{"formula": "hydroxylated α-cristobalite SiO2(101) with 4.9 single silanols per nm²", "case": "reaction O-Si(nPr)(OMe)2* + H2O → O-Si(OH)(OMe)2* + C3H8 (co-reactant's ligand exchange; following O-H* + Si(nPr)(OMe)3 → O-Si(nPr)(OMe)2* + MeOH; the grafted Si is bonded to one O of the surface), 1.63 nm² surface cell", "xc": "ωB97M-V//r2SCAN+rVV10 with a CCSD(T) cluster correction", "remark": "not checked against measurements", "adsorption energy before reaction (negative if bound) [eV]": -0.56, "net reaction energy including product desorption, from separated reactants to separated products [eV]": -1.03, "energy of the adsorbed products relative to the separated reactants, before desorption [eV]": -1.35, "desorption energy E_des (gaseous product) [eV]": 0.32}
{"formula": "(110) surface of silicon with every outermost atom terminated by a single hydrogen atom", "case": "etch step (*Si)(*SiH)2SiH + H2(g) → (*Si)(*SiH)SiH2 + *SiH2 (H2 breaking the Si-Si chain bond), 1.25 nm² surface cell", "xc": "HSE06-D3(BJ)//r2SCAN+rVV10", "remark": "not checked against measurements", "reactant adsorption energy (negative if bound) [eV]": -0.05, "reaction energy from separated reactants to product [eV]": 0.77}